DFT results

* NaBa2VO5 (I4cm): DFT-r2SCAN formation energy -2.72 eV per atom